Simulation summary

Crystal	System	Theory	Remark	Result
reaction of aqueous OH⁻ with the B(NH2)2–NHB(NH2)2 cluster (BN model) breaking the B–N bond	3 further explicit waters, etchant at 1 mol/L, associative path	LC-ωPBE-D3(BJ)/SMD//B3LYP-D4	this method missed its lab check; the change with temperature is unreliable	log10 of the Eyring rate per bond in s⁻¹ (80 °C, 1 mol/L of etchant) -4.3
tetragonal ZrO2:S (P42/nmc), 6.25% anion-site substitution	stress-free, Zr32O60S4 cell	GGA-PBEsol	the same calculation in r2SCAN+rVV10 missed its lab check; the tetragonal cell is distorted, and is tetragonal only on average	energy relative to the polar Pca21 phase 36.6 meV per formula unit